Simulation summary

Compound, Space group, Functional, Result
Al2Te2BrCl, Cm, DFT-HSE06, calculated direct band gap 3.10 eV; bandgap calculated with spin–orbit coupling (SOC) 2.71 eV; calculated E_g^dir (with SOC) 2.97 eV
C₈H₁₆N₂NiS₂, C2/c, DFT-HSE06, calculated direct band gap 3.66 eV; bandgap calculated with spin–orbit coupling (SOC) 3.66 eV
BiSbCl, C2/m, r2SCAN+rVV10, calculated E_g^dir (with SOC) 0.45 eV
K₂HgBr₂F₂, I4/mmm, r2SCAN+rVV10, conduction-band density-of-states effective mass 0.51 m_0; effective density of states at the conduction band edge at room temperature 9.2e+18 cm⁻³; energy separation to the next conduction band 3.77 eV; m_h 2.8 m_0; hole density-of-states effective mass 9.2 m_0; effective valence band density of states (300 K) 7e+20 cm⁻³